Simulation summary

With binary-encounter-Bethe (BEB) theory on Hartree-Fock orbitals with an ωB97M-V threshold, we obtain for gaseous SiEt3Cl (name: chlorotriethylsilane) (remark: not checked against measurements) a total electron-impact ionization cross section at 70 eV of 22.6 Å², a total electron-impact ionization cross section at 100 eV of 21.9 Å², a total electron-impact ionization cross section at 200 eV of 17.1 Å², a total electron-impact ionization cross section at 500 eV of 9.89 Å² and a total electron-impact ionization cross section at 1000 eV of 5.95 Å². Calculations on gaseous NHSiMe3 (name: trimethylsilylaminyl radical) with binary-encounter-Bethe (BEB) theory on Hartree-Fock orbitals with an ωB97M-V threshold (remark: not checked against measurements) yield a total electron-impact ionization cross section at 70 eV of 13.6 Å², a total electron-impact ionization cross section at 100 eV of 13.2 Å², a total electron-impact ionization cross section at 200 eV of 10.4 Å², a total electron-impact ionization cross section at 500 eV of 6.07 Å² and a total electron-impact ionization cross section at 1000 eV of 3.66 Å². With binary-encounter-Bethe (BEB) theory on Hartree-Fock orbitals with an ωB97M-V threshold, we obtain for gaseous Ga(CF3)2 (name: bis(trifluoromethyl)gallium) (remark: not checked against measurements) a total electron-impact ionization cross section at 70 eV of 9.95 Å², a total electron-impact ionization cross section at 100 eV of 10.8 Å², a total electron-impact ionization cross section at 200 eV of 10.2 Å², a total electron-impact ionization cross section at 500 eV of 6.96 Å² and a total electron-impact ionization cross section at 1000 eV of 4.53 Å². Calculations on gaseous Co(NO) (name: nitrosylcobalt) with binary-encounter-Bethe (BEB) theory on Hartree-Fock orbitals with an ωB97M-V threshold (remark: not checked against measurements; its ionization threshold is unsure; Hartree-Fock's electronic state may differ from DFT's; a ground state's spin is unsure; spin-contaminated; lacks the spin-orbit correction) yield a total electron-impact ionization cross section at 70 eV of 5.99 Å², a total electron-impact ionization cross section at 100 eV of 6.05 Å², a total electron-impact ionization cross section at 200 eV of 5.26 Å², a total electron-impact ionization cross section at 500 eV of 3.43 Å² and a total electron-impact ionization cross section at 1000 eV of 2.19 Å². Calculations on gaseous IrCl(OH) (name: chloro(hydroxo)iridium) with binary-encounter-Bethe (BEB) theory on Hartree-Fock orbitals with an ωB97M-V threshold (remark: not checked against measurements; its ionization threshold is unsure; Hartree-Fock's electronic state may differ from DFT's) yield a total electron-impact ionization cross section at 70 eV of 9.56 Å², a total electron-impact ionization cross section at 100 eV of 9.49 Å², a total electron-impact ionization cross section at 200 eV of 7.80 Å², a total electron-impact ionization cross section at 500 eV of 4.72 Å² and a total electron-impact ionization cross section at 1000 eV of 2.90 Å². With binary-encounter-Bethe (BEB) theory on Hartree-Fock orbitals with an ωB97M-V threshold, we obtain for gaseous HfMe4 (name: tetramethylhafnium) (remark: not checked against measurements; Hartree-Fock's electronic state may differ from DFT's) a total electron-impact ionization cross section at 70 eV of 17.4 Å², a total electron-impact ionization cross section at 100 eV of 16.7 Å², a total electron-impact ionization cross section at 200 eV of 13.0 Å², a total electron-impact ionization cross section at 500 eV of 7.50 Å² and a total electron-impact ionization cross section at 1000 eV of 4.52 Å². With binary-encounter-Bethe (BEB) theory on Hartree-Fock orbitals with an ωB97M-V threshold, we obtain for gaseous SiHF (name: fluorosilylene) (remark: not checked against measurements) a total electron-impact ionization cross section at 70 eV of 4.53 Å², a total electron-impact ionization cross section at 100 eV of 4.39 Å², a total electron-impact ionization cross section at 200 eV of 3.51 Å², a total electron-impact ionization cross section at 500 eV of 2.10 Å² and a total electron-impact ionization cross section at 1000 eV of 1.28 Å². With binary-encounter-Bethe (BEB) theory on Hartree-Fock orbitals with an ωB97M-V threshold, we obtain for gaseous SeHPh (name: hydrido(phenyl)selenium) (remark: not checked against measurements) a total electron-impact ionization cross section at 70 eV of 16.8 Å², a total electron-impact ionization cross section at 100 eV of 16.1 Å², a total electron-impact ionization cross section at 200 eV of 12.5 Å², a total electron-impact ionization cross section at 500 eV of 7.23 Å² and a total electron-impact ionization cross section at 1000 eV of 4.35 Å². Calculations on gaseous TiI3 (name: titanium triiodide) with binary-encounter-Bethe (BEB) theory on Hartree-Fock orbitals with an ωB97M-V threshold (remark: not checked against measurements; its ionization threshold is unsure; Hartree-Fock's electronic state may differ from DFT's) yield a total electron-impact ionization cross section at 70 eV of 17.9 Å², a total electron-impact ionization cross section at 100 eV of 16.5 Å², a total electron-impact ionization cross section at 200 eV of 12.1 Å², a total electron-impact ionization cross section at 500 eV of 6.74 Å² and a total electron-impact ionization cross section at 1000 eV of 4.00 Å². With binary-encounter-Bethe (BEB) theory on Hartree-Fock orbitals with an ωB97M-V threshold, we obtain for gaseous LaH(OMe)2 (name: hydridodimethoxolanthanum) (remark: not checked against measurements; Hartree-Fock's electronic state may differ from DFT's) a total electron-impact ionization cross section at 70 eV of 14.7 Å², a total electron-impact ionization cross section at 100 eV of 14.4 Å², a total electron-impact ionization cross section at 200 eV of 11.6 Å², a total electron-impact ionization cross section at 500 eV of 6.89 Å² and a total electron-impact ionization cross section at 1000 eV of 4.19 Å². Calculations on gaseous Ga(SH) (name: (sulfanyl)gallium) with binary-encounter-Bethe (BEB) theory on Hartree-Fock orbitals with an ωB97M-V threshold (remark: not checked against measurements) yield a total electron-impact ionization cross section at 70 eV of 7.62 Å², a total electron-impact ionization cross section at 100 eV of 7.10 Å², a total electron-impact ionization cross section at 200 eV of 5.42 Å², a total electron-impact ionization cross section at 500 eV of 3.22 Å² and a total electron-impact ionization cross section at 1000 eV of 2.01 Å². With binary-encounter-Bethe (BEB) theory on Hartree-Fock orbitals with an ωB97M-V threshold, we obtain for gaseous 4-CF3C6H4NH2 (name: 4-(trifluoromethyl)aniline) (remark: not checked against measurements) a total electron-impact ionization cross section at 70 eV of 17.3 Å², a total electron-impact ionization cross section at 100 eV of 17.6 Å², a total electron-impact ionization cross section at 200 eV of 14.8 Å², a total electron-impact ionization cross section at 500 eV of 9.17 Å² and a total electron-impact ionization cross section at 1000 eV of 5.69 Å². With binary-encounter-Bethe (BEB) theory on Hartree-Fock orbitals with an ωB97M-V threshold, we obtain for gaseous PtMe3(OH) (name: hydroxotrimethylplatinum) (remark: not checked against measurements; Hartree-Fock's electronic state may differ from DFT's) a total electron-impact ionization cross section at 70 eV of 16.3 Å², a total electron-impact ionization cross section at 100 eV of 16.1 Å², a total electron-impact ionization cross section at 200 eV of 13.2 Å², a total electron-impact ionization cross section at 500 eV of 7.90 Å² and a total electron-impact ionization cross section at 1000 eV of 4.83 Å². With binary-encounter-Bethe (BEB) theory on Hartree-Fock orbitals with an ωB97M-V threshold, we obtain for gaseous Si(allyl)Me3 (name: (allyl)trimethylsilane) (remark: not checked against measurements) a total electron-impact ionization cross section at 70 eV of 19.2 Å², a total electron-impact ionization cross section at 100 eV of 18.6 Å², a total electron-impact ionization cross section at 200 eV of 14.5 Å², a total electron-impact ionization cross section at 500 eV of 8.39 Å² and a total electron-impact ionization cross section at 1000 eV of 5.06 Å². With binary-encounter-Bethe (BEB) theory on Hartree-Fock orbitals with an ωB97M-V threshold, we obtain for gaseous VO(OMe) (name: methoxooxovanadium) (remark: not checked against measurements; its ionization threshold is unsure; Hartree-Fock's electronic state may differ from DFT's) a total electron-impact ionization cross section at 70 eV of 9.43 Å², a total electron-impact ionization cross section at 100 eV of 9.52 Å², a total electron-impact ionization cross section at 200 eV of 8.05 Å², a total electron-impact ionization cross section at 500 eV of 5.00 Å² and a total electron-impact ionization cross section at 1000 eV of 3.11 Å². Calculations on gaseous Ru(dmbd)(CO)3 (name: tricarbonyl(2,3-dimethylbutadiene)ruthenium) with binary-encounter-Bethe (BEB) theory on Hartree-Fock orbitals with an ωB97M-V threshold (remark: not checked against measurements; Hartree-Fock's electronic state may differ from DFT's) yield a total electron-impact ionization cross section at 70 eV of 26.1 Å², a total electron-impact ionization cross section at 100 eV of 26.1 Å², a total electron-impact ionization cross section at 200 eV of 21.5 Å², a total electron-impact ionization cross section at 500 eV of 13.1 Å² and a total electron-impact ionization cross section at 1000 eV of 8.02 Å². Calculations on gaseous Nb(NtBu)(OH)3 (name: (tert-butylimido)trihydroxoniobium) with binary-encounter-Bethe (BEB) theory on Hartree-Fock orbitals with an ωB97M-V threshold (remark: not checked against measurements; Hartree-Fock's electronic state may differ from DFT's) yield a total electron-impact ionization cross section at 70 eV of 21.2 Å², a total electron-impact ionization cross section at 100 eV of 21.2 Å², a total electron-impact ionization cross section at 200 eV of 17.5 Å², a total electron-impact ionization cross section at 500 eV of 10.6 Å² and a total electron-impact ionization cross section at 1000 eV of 6.49 Å². With binary-encounter-Bethe (BEB) theory on Hartree-Fock orbitals with an ωB97M-V threshold, we obtain for gaseous Ni(OMe)2 (name: dimethoxonickel) (remark: not checked against measurements; its ionization threshold is unsure; Hartree-Fock's electronic state may differ from DFT's) a total electron-impact ionization cross section at 70 eV of 11.0 Å², a total electron-impact ionization cross section at 100 eV of 11.2 Å², a total electron-impact ionization cross section at 200 eV of 9.72 Å², a total electron-impact ionization cross section at 500 eV of 6.22 Å² and a total electron-impact ionization cross section at 1000 eV of 3.93 Å². Calculations on gaseous BeF (name: beryllium monofluoride) with binary-encounter-Bethe (BEB) theory on Hartree-Fock orbitals with an ωB97M-V threshold (remark: not checked against measurements) yield a total electron-impact ionization cross section at 70 eV of 2.81 Å², a total electron-impact ionization cross section at 100 eV of 2.78 Å², a total electron-impact ionization cross section at 200 eV of 2.32 Å², a total electron-impact ionization cross section at 500 eV of 1.45 Å² and a total electron-impact ionization cross section at 1000 eV of 0.905 Å². Calculations on gaseous SiH(NHMe) (name: hydrido(methylamido)silicon) with binary-encounter-Bethe (BEB) theory on Hartree-Fock orbitals with an ωB97M-V threshold (remark: not checked against measurements) yield a total electron-impact ionization cross section at 70 eV of 9.09 Å², a total electron-impact ionization cross section at 100 eV of 8.62 Å², a total electron-impact ionization cross section at 200 eV of 6.60 Å², a total electron-impact ionization cross section at 500 eV of 3.77 Å² and a total electron-impact ionization cross section at 1000 eV of 2.26 Å². Calculations on gaseous WOBr (name: bromooxotungsten) with binary-encounter-Bethe (BEB) theory on Hartree-Fock orbitals with an ωB97M-V threshold (remark: not checked against measurements; Hartree-Fock's electronic state may differ from DFT's) yield a total electron-impact ionization cross section at 70 eV of 9.54 Å², a total electron-impact ionization cross section at 100 eV of 9.25 Å², a total electron-impact ionization cross section at 200 eV of 7.36 Å², a total electron-impact ionization cross section at 500 eV of 4.34 Å² and a total electron-impact ionization cross section at 1000 eV of 2.64 Å². With binary-encounter-Bethe (BEB) theory on Hartree-Fock orbitals with an ωB97M-V threshold, we obtain for gaseous AlCl2(NHMe) (name: dichloro(methylamido)aluminium) (remark: not checked against measurements) a total electron-impact ionization cross section at 70 eV of 13.6 Å², a total electron-impact ionization cross section at 100 eV of 13.1 Å², a total electron-impact ionization cross section at 200 eV of 10.2 Å², a total electron-impact ionization cross section at 500 eV of 5.91 Å² and a total electron-impact ionization cross section at 1000 eV of 3.56 Å². Calculations on gaseous nPrCHO (name: butanal) with binary-encounter-Bethe (BEB) theory on Hartree-Fock orbitals with an ωB97M-V threshold (remark: not checked against measurements) yield a total electron-impact ionization cross section at 70 eV of 11.1 Å², a total electron-impact ionization cross section at 100 eV of 11.0 Å², a total electron-impact ionization cross section at 200 eV of 8.96 Å², a total electron-impact ionization cross section at 500 eV of 5.35 Å² and a total electron-impact ionization cross section at 1000 eV of 3.27 Å². With binary-encounter-Bethe (BEB) theory on Hartree-Fock orbitals with an ωB97M-V threshold, we obtain for gaseous PBr (name: phosphorus monobromide) (remark: not checked against measurements) a total electron-impact ionization cross section at 70 eV of 7.72 Å², a total electron-impact ionization cross section at 100 eV of 7.12 Å², a total electron-impact ionization cross section at 200 eV of 5.23 Å², a total electron-impact ionization cross section at 500 eV of 2.88 Å² and a total electron-impact ionization cross section at 1000 eV of 1.70 Å². With binary-encounter-Bethe (BEB) theory on Hartree-Fock orbitals with an ωB97M-V threshold, we obtain for gaseous HfH(NMe2)3 (name: tris(dimethylamido)hydridohafnium) (remark: not checked against measurements; Hartree-Fock's electronic state may differ from DFT's) a total electron-impact ionization cross section at 70 eV of 27.6 Å², a total electron-impact ionization cross section at 100 eV of 26.9 Å², a total electron-impact ionization cross section at 200 eV of 21.5 Å², a total electron-impact ionization cross section at 500 eV of 12.6 Å² and a total electron-impact ionization cross section at 1000 eV of 7.66 Å². With binary-encounter-Bethe (BEB) theory on Hartree-Fock orbitals with an ωB97M-V threshold, we obtain for gaseous GaH2I (name: dihydridoiodogallium) (remark: not checked against measurements) a total electron-impact ionization cross section at 70 eV of 9.05 Å², a total electron-impact ionization cross section at 100 eV of 8.39 Å², a total electron-impact ionization cross section at 200 eV of 6.33 Å², a total electron-impact ionization cross section at 500 eV of 3.70 Å² and a total electron-impact ionization cross section at 1000 eV of 2.28 Å². Calculations on gaseous Si(NMe2)(OEt) (name: (dimethylamido)(ethoxo)silicon) with binary-encounter-Bethe (BEB) theory on Hartree-Fock orbitals with an ωB97M-V threshold (remark: not checked against measurements) yield a total electron-impact ionization cross section at 70 eV of 17.4 Å², a total electron-impact ionization cross section at 100 eV of 17.0 Å², a total electron-impact ionization cross section at 200 eV of 13.6 Å², a total electron-impact ionization cross section at 500 eV of 7.98 Å² and a total electron-impact ionization cross section at 1000 eV of 4.84 Å². With binary-encounter-Bethe (BEB) theory on Hartree-Fock orbitals with an ωB97M-V threshold, we obtain for gaseous Hf(OMe)4(NCMe) (name: (acetonitrile)tetramethoxohafnium) (remark: not checked against measurements; Hartree-Fock's electronic state may differ from DFT's) a total electron-impact ionization cross section at 70 eV of 27.5 Å², a total electron-impact ionization cross section at 100 eV of 27.5 Å², a total electron-impact ionization cross section at 200 eV of 22.7 Å², a total electron-impact ionization cross section at 500 eV of 13.7 Å² and a total electron-impact ionization cross section at 1000 eV of 8.42 Å². With binary-encounter-Bethe (BEB) theory on Hartree-Fock orbitals with an ωB97M-V threshold, we obtain for gaseous V(O)Me2 (name: dimethyloxovanadium) (remark: not checked against measurements; Hartree-Fock's electronic state may differ from DFT's) a total electron-impact ionization cross section at 70 eV of 10.7 Å², a total electron-impact ionization cross section at 100 eV of 10.6 Å², a total electron-impact ionization cross section at 200 eV of 8.70 Å², a total electron-impact ionization cross section at 500 eV of 5.26 Å² and a total electron-impact ionization cross section at 1000 eV of 3.23 Å². With binary-encounter-Bethe (BEB) theory on Hartree-Fock orbitals with an ωB97M-V threshold, we obtain for gaseous NHBr2 (name: dibromoamine) (remark: not checked against measurements) a total electron-impact ionization cross section at 70 eV of 9.88 Å², a total electron-impact ionization cross section at 100 eV of 9.40 Å², a total electron-impact ionization cross section at 200 eV of 7.22 Å², a total electron-impact ionization cross section at 500 eV of 4.12 Å² and a total electron-impact ionization cross section at 1000 eV of 2.47 Å². Calculations on gaseous GeH(NH2) (name: amidohydridogermanium) with binary-encounter-Bethe (BEB) theory on Hartree-Fock orbitals with an ωB97M-V threshold (remark: not checked against measurements) yield a total electron-impact ionization cross section at 70 eV of 6.74 Å², a total electron-impact ionization cross section at 100 eV of 6.32 Å², a total electron-impact ionization cross section at 200 eV of 4.77 Å², a total electron-impact ionization cross section at 500 eV of 2.70 Å² and a total electron-impact ionization cross section at 1000 eV of 1.61 Å². With binary-encounter-Bethe (BEB) theory on Hartree-Fock orbitals with an ωB97M-V threshold, we obtain for gaseous MgCl(NHtBu) (name: (tert-butylamido)chloromagnesium) (remark: not checked against measurements) a total electron-impact ionization cross section at 70 eV of 18.5 Å², a total electron-impact ionization cross section at 100 eV of 17.9 Å², a total electron-impact ionization cross section at 200 eV of 14.0 Å², a total electron-impact ionization cross section at 500 eV of 8.10 Å² and a total electron-impact ionization cross section at 1000 eV of 4.88 Å².